First-principles data

## Si<sub>2</sub>GeO<sub>6</sub> (C222), (001) in-plane biaxial strain of +3%
GLLB-SC results
calculated VBM–CBM gap: 7.56 eV

## scheelite-type potassium pertechnetate, P = 9 GPa
DFT (LDA) results
calculated VBM–CBM gap: 3.09 eV